Calculations on tetragonal ordered Cd0.5Zn0.5SnO2 (P4mm, tetragonal) (at 2 gigapascals) with PBE+D3(BJ) yield an average volume per atom of 15 Å3/atom.

Calculations on trigonal AlBN2 (P-3m1, trigonal) (at 2 gigapascals) with PBE0@PBE yield a calculated bandgap energy of 3.9 eV.

Calculations on cubic ordered Sn0.5Ge0.5O2 (F-43m, cubic) with LAK yield a calculated bandgap energy of 2.9 eV.

Calculations on orthorhombic Ca2NbSnO6 (calcium niobium tin oxide) (Pmm2, orthorhombic) with DFT (PBE) yield a near-Fermi-level density of states (DOS, window half-width ≈ 0.2 eV) of 0.223 states/eV per atom.

Calculations on Hf4ZrTa5Si6 (P3) with DFT (PBE) (remark: doubtful: it includes the strain energy of another functional's geometry) yield an enthalpy of formation of -0.6 eV/atom.

With PET-OMAD-S (machine-learned potential), we obtain for trigonal Hf2Zr3TiN6 (hafnium zirconium titanium nitride) (P3m1, trigonal) a shear modulus (VRH average) of 141.3 GPa, an E_Hill of 356.4 GPa, an elastic constant C11 of 425.3 GPa, an elastic constant C12 of 136.9 GPa, an elastic constant C13 of 186.3 GPa and an elastic constant C33 of 373.0 GPa.

With DFT (PBE), we obtain for Li4AgInSn2 (R-3m) (+1.5% uniaxial strain along [11-20]) an a of 4.715 angstrom, a c-axis lattice parameter of 23.14 angstrom, a crystal density of 5.398 g/cm^3, a mean nearest-neighbour distance of 2.829 angstrom, a minimum first-shell coordination distance d_min of Ag of 2.833 angstrom and a maximum first-shell bond length around silver of 2.891 angstrom.

Calculations on Pb8SSe7 (Amm2) with rev-vdW-DF2 yield a calculated minimum vertical band gap of 0.309 eV.

With HSE06@PBE, we obtain for trigonal ordered In0.125Al0.875N (P3m1, trigonal) a calculated bandgap energy of 2.6 eV.

With hybrid DFT (HSE06), we obtain for tetragonal LaScAl2O6 (lanthanum scandium aluminum oxide) (P4/mmm, tetragonal) a calculated bandgap energy of 3.5 eV.

Calculations on tetragonal antimony (I41/amd, tetragonal) with DFT (PBE) yield a lowest zone-center optical phonon frequency (negative if imaginary) of 59.95 1/cm.

With DFT (r2SCAN), we obtain for cubic thorium dodecaboride (Fm-3m, cubic) (at 10 gigapascals) (remark: without LO-TO splitting) a highest phonon wavenumber at q = 0 (without LO–TO splitting) of 1009 1/cm.

With DFT-LDA, we obtain for cubic intermetallic TiNbCo4 (F-43m, cubic) (+0.75% (001) biaxial strain) a near-Fermi-level density of states (DOS, window half-width ≈ 0.2 eV) of 1.619 states/eV per atom and a maximum atom-resolved spin moment of 0.001 Bohr magnetons.

With MACE-MPA-0 (machine-learned potential), we obtain for tetragonal O2PbSeZr (P4/mmm, tetragonal) (at 2.5 gigapascals) (remark: without LO-TO splitting) a highest phonon wavenumber at q = 0 (without LO–TO splitting) of 386 1/cm.

Calculations on orthorhombic intermetallic CoPt3Ni2Cu6 (Pmm2, orthorhombic) with DFT (PBEsol) yield an a of 2.625 angstrom, a lattice constant b of 12.71 angstrom, a c-axis lattice parameter of 4.384 angstrom, a crystal density of 12.97 g/cm^3, a mean nearest-neighbour distance of 2.539 angstrom and a minimum first-shell coordination distance d_min of Ni of 2.545 angstrom.

With SevenNet-l3i5 (machine-learned potential), we obtain for monoclinic ordered Cd0.5Zn0.5S0.25Se0.75 (Pm, monoclinic) a bulk modulus B of 51 GPa.

With Stillinger-Weber (force field), we obtain for rhombohedral ordered Cd0.5Hg0.5S0.5Te0.5 (R3m, rhombohedral) a shear modulus (VRH average) of 20.70 GPa, an E_Hill of 54.71 GPa, an elastic constant C11 of 79.91 GPa, an elastic constant C12 of 38.36 GPa, an elastic constant C13 of 34.37 GPa and an elastic constant C33 of 85.64 GPa.

With PBE+U, we obtain for monoclinic Rb2Ni2Nb4O13 (rubidium nickel niobium oxide) (C2/m, monoclinic) an enthalpy of formation of -2.6 eV/atom.

Calculations on trigonal InNPSb (P3m1, trigonal) (-1% (0001) biaxial strain) with PBE+D3(BJ) yield an ε⊥ (normal to the (0001) plane) of 0.355 %.

With hybrid DFT (HSE06), we obtain for monoclinic Ga7P4Sb3 (Cm, monoclinic) (Cm chemical order, 52% hetero-pairs) a calculated bandgap energy of 1.0 eV.

With DFT (PBE), we obtain for 2H-copper gallium oxide a shear modulus (VRH average) of 57.85 GPa, an E_Hill of 153.6 GPa, an elastic constant C11 of 219.8 GPa, an elastic constant C12 of 79.00 GPa and an elastic constant C13 of 91.47 GPa.

With vdW-DF-cx, we obtain for Mg3ZnO4 (P4/mmm) (-3.6% uniaxial strain along [001], other dimensions held) a calculated bandgap energy of 3.0 eV.

With DFT (PBE), we obtain for bcc iron a total magnetic moment per atom of 2.2 Bohr magnetons per atom. In experiments on Fe (Im-3m), the saturation moment per atom is 2.2 μB (bcc, 0 K).

With DFT (PBE), we obtain for tetragonal intermetallic WFe2Al (I4/mmm, tetragonal) a crystal density of 10.52 g/cm^3, a mean nearest-neighbour distance of 2.548 angstrom, an a of 4.205 angstrom, a c-axis lattice parameter of 5.757 angstrom and an average nearest-neighbor distance at the 8-coordinate W site of 2.548 angstrom.

Calculations on SiO2 (Ima2) (-1.6% biaxial strain in the (001) plane) with DFT (PBEsol) yield a strain energy per atom of 3.517 meV atom⁻¹ and an average in-plane stress (tensile positive) of -1.573 GPa.

Calculations on trigonal ordered Sn0.25Si0.75 (P3m1, trigonal) with revPBE yield an average volume per atom of 24 Å3/atom.

Calculations on trigonal C9Si3Sn4 (P3m1, trigonal) with MACE-MPA-0 (machine-learned potential) yield an enthalpy of formation of 0.9 eV/atom.

Calculations on orthorhombic Sn3ZnO4 (tin zinc oxide) (Pmm2, orthorhombic) ((001) plane strained biaxially by +3%, remaining dimensions unchanged) with r2SCAN+rVV10 yield a calculated minimum vertical band gap of 2.078 eV.

Calculations on tetragonal CdBe4Se5 (cadmium beryllium selenide) (I-4m2, tetragonal) with DFT (PBE) yield a bulk modulus B of 68 GPa.

Calculations on Sc2InN3 (P-3m1) with DFT (PBE) yield a calculated minimum vertical band gap of 1.097 eV.

With PBE+D3(BJ), we obtain for rhombohedral ordered In0.5Ga0.5AlO3 (R3, rhombohedral) an effective mass of electrons of 0.30 m_e.

With rigid-ion Morse (force field), we obtain for tetragonal Ba2ZrSnO6 (barium zirconium tin oxide) (P4/mmm, tetragonal) (-1% axial strain in the [110] direction) a strain energy per atom of 1.253 meV atom⁻¹ and a uniaxial stress (+ tensile, − compressive) of -2.829 GPa.